Simulation summary

[HSE06+D3(BJ)] CdSnZn2O4 (space group Pm), neutral Zn-on-Sn antisite, 32-atom cell (remark: doubtful: a label or description may not fit the structure that was computed): calculated largest eigenvalue gap in the neighborhood of the Fermi level = 2.323 eV, calculated E_gap (HOMO-LUMO) = 2.323 eV
[PBEsol] Ga₂SbBi (space group P-4m2, tetragonal), P_Bi defect, 1 of 8 replaced: energy of substitution = -0.58 eV